When MoWV<sub>3</sub> (C2/m) is calculated with r2SCAN, the ε<sub>2</sub> at 3 eV excluding the intraband (Drude) term is 21 and the ε<sub>2</sub> at 5 eV excluding the intraband (Drude) term is 17.

We ran r2SCAN on Zn<sub>3</sub>Cu<sub>2</sub>La<sub>3</sub> (Cmcm) and found that its volume-normalized absorption cross section of a small nanosphere in water (400–700 nm) is 21 μm²/μm³ and its volume-normalized absorption cross section of a small nanosphere in water (700–1350 nm) is 4.4 μm²/μm³.